Calculated properties

amorphous Ga-Zn mixed oxide with a molar Ga-to-Zn ratio of 2:1, O atom (bonded to 1 Ga and 2 Zn at 1.80 to 1.93 Å) (the highest in coupling of 3 such), defect-free, melt-quenched sample 2 by LAK on r2SCAN geometries (remark: such values missed their lab check; a learned potential made the glass) => ¹⁷O QCC (C_Q) 5.44 MHz
an O vacancy in amorphous Ga-Zn oxide (Ga:Zn = 1:5), 150-atom sample no. 2 by HISS (remark: a learned potential made the glass; not checked against measurements; corrected for the glass's own relaxation) => thermodynamic (+2/0) level measured downwards from the conduction band minimum, with the site optimized separately for each charge state 0.53 eV
amorphous Al2O3 with 7.2 OH per nm², reaction O-H* + AlMe3 → O-AlMe2* + CH4 (AlMe3 = trimethylaluminium) at a full inhibitor layer of aniline (bound by aniline + OH* → C6H6N* + H2O; 4.5 per nm²), less one molecule per cell,, 1.11 nm² cell by r2SCAN+rVV10 (remark: not checked against measurements; one patch of a glass that a learned potential made; the slab has a lower form) => transition-state energy referenced to the reactants at infinite separation -0.01 eV, activation barrier relative to the adsorbed state 1.00 eV, ΔETS, inhibited minus uninhibited surface, each at its best site 1.52 eV, reaction energy from the separated reactants to the adsorbed products -1.95 eV, energy of the separated products relative to the separated reactants -2.10 eV
elementary step Al(CH2CHCH2)Cl2* → Al(CH2CHCH2)Cl* + Cl* at the Al/Ni-terminated (110) surface of NiAl by rev-vdW-DF2 => breaking Al-Cl bond distance at the TS 4.14 Å, transition-state imaginary-mode wavenumber with immobile slab atoms, sign dropped 3 cm-1, net charge on the adsorbate at the saddle point (Bader partitioning) -0.47 e, ZPE correction to the forward barrier -0.02 eV